formula, space group, case, functional, distance from V to its nearest atom (at the core) [Å], Löwdin charge of V (at the core) [e], distance of its best site from the core's centre [Å], excess Voronoi volume of its best site in the clean core [%]
Zr, P63/mmc, "substitutional V on the Zr site at a prismatic ⟨a⟩ edge dislocation, slip vector 1/3⟨11-20⟩, slip plane (1-100), dislocation line parallel to [0001], linear defect density 1 per 10.2 Å", GGA-PBEsol, 2.74, 0.30, 1.9, -4.2